DFT results

At the PBE0-D3(BJ)//ωB97X-D3(BJ) level, gaseous Ta(NH2)4 (name: tetraamidotantalum) (remark: not checked against measurements) shows a first vertical ionization energy of 5.65 eV and an IE_ad of 4.94 eV. According to B2GP-PLYP-D3(BJ)//ωB97X-D3(BJ), gaseous InFBr2 (name: dibromofluoroindium) (remark: not checked against measurements) has a first vertical ionization energy of 11.17 eV, an IE_ad of 10.60 eV, a vertical electron affinity (VEA) of 1.30 eV, an electron affinity (adiabatic) of 2.42 eV and an anion VDE of 3.39 eV. At the r2SCAN-D4//ωB97X-D3(BJ) level, gaseous Ta(vinyl)F4 (name: tetrafluoro(vinyl)tantalum) (remark: not checked against measurements) shows a first vertical ionization energy of 11.04 eV, an IE_ad of 9.55 eV, a vertical electron affinity (VEA) of 0.72 eV, an electron affinity (adiabatic) of 1.27 eV and an anion VDE of 1.72 eV. At the r2SCAN-D4//ωB97X-D3(BJ) level, gaseous InCl2(StBu) (name: (tert-butanethiolato)dichloroindium) (remark: not checked against measurements) shows a first vertical ionization energy of 9.19 eV, an IE_ad of 8.76 eV, a vertical electron affinity (VEA) of 0.67 eV, an electron affinity (adiabatic) of 2.03 eV and an anion VDE of 3.04 eV. According to B2GP-PLYP-D3(BJ)//ωB97X-D3(BJ), gaseous Zr(GeH3)Cl3 (name: trichloro(germyl)zirconium) (remark: not checked against measurements) has a first vertical ionization energy of 9.51 eV, an IE_ad of 8.82 eV, a vertical electron affinity (VEA) of 1.28 eV, an electron affinity (adiabatic) of 1.74 eV and an anion VDE of 2.15 eV. At the r2SCAN-D4//ωB97X-D3(BJ) level, gaseous GeF(OH)3 (name: fluorotrihydroxygermane) (remark: not checked against measurements) shows a first vertical ionization energy of 11.44 eV, an IE_ad of 10.97 eV, an electron affinity (adiabatic) of 0.50 eV and an anion VDE of 2.56 eV. According to PBE0-D3(BJ)//ωB97X-D3(BJ), gaseous HfCp2Br (name: bromobis(cyclopentadienyl)hafnium) (remark: not checked against measurements) has a first vertical ionization energy of 5.95 eV, an IE_ad of 5.91 eV, a vertical electron affinity (VEA) of 0.22 eV, an electron affinity (adiabatic) of 0.47 eV and an anion VDE of 0.57 eV. According to PBE0-D3(BJ)//ωB97X-D3(BJ), gaseous SnMe2(iPr) (name: isopropyldimethyltin) (remark: not checked against measurements) has a first vertical ionization energy of 6.99 eV, an IE_ad of 6.18 eV, a vertical electron affinity (VEA) of 0.90 eV, an electron affinity (adiabatic) of 1.55 eV and an anion VDE of 1.92 eV. According to ωB97M-V//ωB97X-D3(BJ), gaseous GeBr3 (name: tribromogermyl radical) (remark: not checked against measurements) has a first vertical ionization energy of 9.11 eV, an IE_ad of 8.13 eV, a vertical electron affinity (VEA) of 3.01 eV, an electron affinity (adiabatic) of 3.87 eV and an anion VDE of 4.39 eV. At the ωB97M-V//ωB97X-D3(BJ) level, gaseous YCl3(NH3) (name: amminetrichloroyttrium) (remark: not checked against measurements) shows a first vertical ionization energy of 11.01 eV, an IE_ad of 10.04 eV, a vertical electron affinity (VEA) of 0.23 eV, an electron affinity (adiabatic) of 0.50 eV and an anion VDE of 1.14 eV. According to ωB97M-V//ωB97X-D3(BJ), gaseous AgH (name: silver monohydride) (remark: not checked against measurements) has a first vertical ionization energy of 9.25 eV, an IE_ad of 9.20 eV, a vertical electron affinity (VEA) of 0.40 eV, an electron affinity (adiabatic) of 0.46 eV and an anion VDE of 0.47 eV. According to B2GP-PLYP-D3(BJ)//ωB97X-D3(BJ), gaseous TiCp(NMe2)3 (name: (cyclopentadienyl)tris(dimethylamido)titanium) (remark: not checked against measurements) has a first vertical ionization energy of 6.94 eV, an IE_ad of 6.47 eV, an electron affinity (adiabatic) of 0.28 eV and an anion VDE of 0.64 eV. At the CCSD(T)//ωB97X-D3(BJ) level, gaseous tBuSH (name: tert-butanethiol) shows a first vertical ionization energy of 9.10 eV and an IE_ad of 8.98 eV. According to PBE0-D3(BJ)//ωB97X-D3(BJ), gaseous Rh(C2H4)(CO) (name: carbonyl(ethylene)rhodium) (remark: not checked against measurements) has a first vertical ionization energy of 8.14 eV, a vertical electron affinity (VEA) of 1.27 eV, an electron affinity (adiabatic) of 1.51 eV and an anion VDE of 1.68 eV. At the B2GP-PLYP-D3(BJ)//ωB97X-D3(BJ) level, gaseous HfCl4(CO) (name: carbonyltetrachlorohafnium) (remark: not checked against measurements) shows a first vertical ionization energy of 11.56 eV, an IE_ad of 10.58 eV, a vertical electron affinity (VEA) of 0.74 eV, an electron affinity (adiabatic) of 1.83 eV and an anion VDE of 2.76 eV. At the ωB97M-V//ωB97X-D3(BJ) level, gaseous BH(NH3) (name: amminehydridoboron) (remark: not checked against measurements; a ground state's spin is unsure) shows a first vertical ionization energy of 6.61 eV and an IE_ad of 6.24 eV. According to PBE0-D3(BJ)//ωB97X-D3(BJ), gaseous BCl(OtBu) (name: (tert-butoxo)chloroboron) (remark: not checked against measurements) has a first vertical ionization energy of 7.95 eV, an IE_ad of 6.17 eV, a vertical electron affinity (VEA) of 0.17 eV, an EA (adiabatic, anion made up of loosely associated fragments) of 0.98 eV and a negative-ion vertical detachment energy (ion made up of loosely held fragments) of 4.20 eV. According to PBE0-D3(BJ)//ωB97X-D3(BJ), gaseous Cu(acac)(PH3) (name: (acetylacetonato)(phosphine)copper) (remark: not checked against measurements; the double hybrid and the other functionals disagree) has a first vertical ionization energy of 7.42 eV and an IE_ad of 6.97 eV. According to CCSD(T)//ωB97X-D3(BJ), gaseous SnBrI2 (name: bromodiiodotin) (remark: not checked against measurements) has a first vertical ionization energy of 8.38 eV, an IE_ad of 7.81 eV and an electron affinity (adiabatic) of 3.96 eV. At the ωB97M-V//ωB97X-D3(BJ) level, gaseous Hf(iPr)(OMe)3 (name: isopropyltrimethoxohafnium) (remark: not checked against measurements) shows a first vertical ionization energy of 8.15 eV and an IE_ad of 7.30 eV. According to B2GP-PLYP-D3(BJ)//ωB97X-D3(BJ), gaseous InCl2(NEt2) (name: dichloro(diethylamido)indium) (remark: not checked against measurements) has a first vertical ionization energy of 8.42 eV, a vertical electron affinity (VEA) of 0.34 eV, an electron affinity (adiabatic) of 1.75 eV and an anion VDE of 2.57 eV. According to r2SCAN-D4//ωB97X-D3(BJ), gaseous TiCp(NH2) (name: amido(cyclopentadienyl)titanium) (remark: not checked against measurements) has a first vertical ionization energy of 6.09 eV and an IE_ad of 6.00 eV. At the B2GP-PLYP-D3(BJ)//ωB97X-D3(BJ) level, gaseous ReOF4 (name: tetrafluorooxorhenium) (remark: not checked against measurements) shows a first vertical ionization energy of 10.59 eV, an IE_ad of 10.31 eV, a vertical electron affinity (VEA) of 2.26 eV, an electron affinity (adiabatic) of 2.71 eV and an anion VDE of 3.16 eV. At the B2GP-PLYP-D3(BJ)//ωB97X-D3(BJ) level, gaseous AlCl2 (name: aluminium dichloride) (remark: not checked against measurements) shows a first vertical ionization energy of 8.81 eV, a vertical electron affinity (VEA) of 1.74 eV, an electron affinity (adiabatic) of 2.25 eV and an anion VDE of 2.76 eV.